DFT results

HSE06+SOC run on Ge/Zn0.5Hg0.5S heterostructure, coherently strained to (110)-oriented GaAs finished: valence band offset ΔE_v (positive if lower in Zn0.5Hg0.5S) = 1.488 eV, calculated E_g(Ge) = 0.711 eV, calculated E_g(Zn0.5Hg0.5S) = 1.574 eV